First-principles data

low-density amorphous structure of InGaZnO4 at 4.75 grams per cubic centimetre, O atom (bonded to 2 In and 1 Zn; 3.13 Å from the defect) at an O vacancy (charge +2; the missing O was bonded to 2 In and 1 Ga; nearest metals In at 1.9 Å, In at 2.5 Å, Ga at 2.7 Å, Ga at 3.4 Å and In at 3.8 Å) by r2SCAN (remark: not checked against measurements; a learned potential made the glass; without the cell's charged background, about 0.2 eV higher per unit of positive charge; with the core hole its sign may differ) → initial-state O 1s binding-energy shift (relative to its element's mean in the defect-free film) 0.01 eV, initial-state O 1s binding-energy shift (relative to the same atom without the defect) 0.24 eV